Simulation summary

| Crystal | System | Method | Remark | ZPE(TS) − ZPE(IS) [eV] | ν0(300 °C) [s⁻¹] |
|---|---|---|---|---|---|
| F in-diffusion at the Si-terminated (10-11) surface of hexagonal MoSi2 | 4 F adatoms per cell (5.6 per nm²), the least tightly bound one going from its lowest-energy adsorbed state to its lowest-energy absorbed state up to 2.15 Å deep, the rest staying on the surface | rev-vdW-DF2 | not checked against measurements; rough, as the saddle is mainly a motion of other atoms; the saddle leads to a state with another adatom moved | -0.01 | 2.5e+12 |